DFT results

Q: What does HSE give for MnP2S8 (space group P-1, triclinic)?
A: The calculated smallest direct band-gap energy Eg,dir is 1.15 eV.

Task: estimate the r2SCAN with HSE06 band edges result for a S dopant on a N site in Ba5Si2N6 (space group P212121, orthorhombic) (4a position, fractional coordinates 0.14, 0.56, 0.56, equilibrated with the crystal's decomposition phases) (remark: further charges may be stable).
Answer: defect formation energy E^f for a mid-gap Fermi level 1.92 eV

Q: What does r²SCAN give for Al2AuBaSi (space group I4mm, tetragonal)?
A: The silicon electric field gradient (Vzz) is -0.17 ×10²¹ V/m².

Task: estimate the r2SCAN+SOC result for IrCo3Fe4 (space group P4/mmm, tetragonal).
Answer: orbital magnetic moment of iron with spins along c 0.073 μB, orbital magnetic moment of iridium with spins along c 0.116 μB, Fe orbital moment for magnetization along the a axis 0.073 μB and Ir orbital moment for magnetization along the a axis 0.116 μB

Task: estimate the r2SCAN+SOC result for CrMn (space group Imma).
Answer: MAE density 0.23 MJ/m³ and magnetocrystalline energy 0.021 meV per magnetic atom

Q: What does r2SCAN+rVV10 and r2SCAN give for Rb3BAs2 (space group C2/c, monoclinic)?
A: The polaronic hole mass is 5.9 m_0.

Task: estimate the r2SCAN+SOC result for CaFeTeO6 (space group P-31c).
Answer: MAE density 1.43 MJ/m³, magnetocrystalline energy 1.0 meV per magnetic atom, μ₀H_K 8.8 T, magnetic hardness parameter κ 3.28 and upper limit of the energy product 33 kJ/m³

Q: What does HSE06+SOC give for holes in CaB12H12 (space group C2/c) (remark: The holes are so heavy that they may hop rather than move in bands, which the calculation assumes)?
A: The S at carrier concentration 1e+18 cm⁻³ and T = 600 K is 832 uV/K, the S at carrier concentration 1e+19 cm⁻³ and T = 600 K is 633 uV/K, the S at carrier concentration 1e+20 cm⁻³ and T = 600 K is 435 uV/K and the S at carrier concentration 1e+21 cm⁻³ and T = 600 K is 240 uV/K.

Q: What does r2SCAN+rVV10 with HSE06 band edges give for a Li dopant on a Sn site in SnO (space group Pmn21, orthorhombic) (remark: further charges may be stable)?
A: The (-1/+1) transition level above the valence band is 0.14 eV.

Task: estimate the r²SCAN result for NbVSn4 (space group I4/mcm).
Answer: mean spins by Hirshfeld partitioning (V) 1.55 μB

Q: What does r2SCAN+SOC give for Hf3Fe2Pd (space group P4/mmm)?
A: The MAE density is 0.74 MJ/m³ and the magnetocrystalline energy is 0.23 meV per magnetic atom.

Q: What does r²SCAN give for BiRb3F7 (space group Cm, monoclinic)?
A: The volume per atom is 20.5 Å3/atom.

Task: estimate the r2SCAN+rVV10 with HSE06 band edges result for Pb2ZrTiO6(110) (I4mm) [perovskite (100)] with an InP(100) (F-43m) overlayer.
Answer: valence band offset ΔEv (positive if lower in Pb2ZrTiO6) 1.30 eV and conduction band offset ΔEc (positive if lower in Pb2ZrTiO6) -0.43 eV

Q: What does HSE06+SOC give for holes in SnS2 (space group R-3m)?
A: The S at carrier concentration 1e+18 cm⁻³ and T = 600 K is 796 uV/K, the S at carrier concentration 1e+19 cm⁻³ and T = 600 K is 598 uV/K, the S at carrier concentration 1e+20 cm⁻³ and T = 600 K is 400 uV/K and the S at carrier concentration 1e+21 cm⁻³ and T = 600 K is 207 uV/K.

Q: What does r2SCAN+SOC give for TaO2 (space group I41/a, tetragonal) (remark: The undoped crystal's own electrons and holes change the coefficient by 10 μV/K or more up to 10¹⁹ per cm³ at 600 K and up to 10²⁰ at 900 K, and the second set's often at heavier doping and lower temperature too. Those values, of which some even have their sign reversed, hang on the gap, and on giving electrons and holes the same relaxation time. r2SCAN usually makes a gap too narrow. HSE06 gives these bands a gap of 1.32 eV; The holes are so heavy that they may hop rather than move in bands, which the calculation assumes)?
A: The undoped conductivity σ along lattice vector a divided by scattering time τ at 300 K is 1.1e-05 ×10¹⁸ per Ω m s, the undoped conductivity σ along lattice vector a divided by scattering time τ at 600 K is 0.021 ×10¹⁸ per Ω m s, the undoped conductivity σ along lattice vector a divided by scattering time τ at 900 K is 0.31 ×10¹⁸ per Ω m s and the intrinsic c-axis conductivity normalised by the relaxation time τ at 300 K is 1.7e-05 ×10¹⁸ per Ω m s.

Q: What does r²SCAN give for the Mössbauer hyperfine parameters of 197Au in Au4Sc2YSi4 (space group Immm, orthorhombic)?
A: The gold quadrupole splitting Δ is -0.84 mm/s, the gold electric field gradient (Vzz) is -7.53 ×10²¹ V/m² and the EFG asymmetry parameter η at the Au site is 0.56.

Task: estimate the r2SCAN+SOC result for Ni3MnNb2 (space group P63/mmc, hexagonal).
Answer: orbital magnetic moment of manganese with spins along c 0.004 μB, orbital magnetic moment of nickel with spins along c 0.017 μB, Nb orbital moment for magnetization along the a axis -0.003 μB, Mn orbital moment for magnetization along the a axis 0.015 μB and Ni orbital moment for magnetization along the a axis 0.009 μB

Q: What does r2SCAN+rVV10 and r2SCAN give for β-Al2Te3?
A: The dimensionless Fröhlich hole–phonon coupling constant is 0.970, the Eb (hole polaron) is 31 meV and the polaronic hole mass is 1.8 m_0.

Task: estimate the r²SCAN result for a neutral Sc vacancy in Ru2Sc (space group P63/mmc, hexagonal) (Sc-rich limit).
Answer: E_f (unrelaxed) 4.48 eV

Q: What does r2SCAN+SOC give for Sr5Ge2N6 (space group C2/c, monoclinic)?
A: The intrinsic conductivity normalised by the relaxation time τ at 900 K is 7.9e-05 ×10¹⁸ per Ω m s.

Q: What does r2SCAN+U give for NiCrO4·H2O (space group C2/c, monoclinic)?
A: The rms vibrational amplitude of nickel along a single axis at T = 0 K is 0.043 Å, the rms vibrational amplitude of chromium along a single axis at T = 0 K is 0.040 Å, the rms vibrational amplitude of oxygen along a single axis at T = 0 K is 0.063 Å and the rms vibrational amplitude of hydrogen along a single axis at T = 0 K is 0.131 Å.

Q: What does r²SCAN give for cuprokalininite (Cr2CuS4)?
A: The position of the lowest plasmon resonance is 20.86 eV.

Task: estimate the r2SCAN+rVV10 result for 1L-MoO3/1L-HfSe3 (remark: unreliable, as it has next to no gap).
Answer: d_interlayer 2.953 Å

Task: estimate the r2SCAN+rVV10 and r2SCAN result for BaSrAuSb (space group F-43m).
Answer: polaronic hole mass 0.26 m_0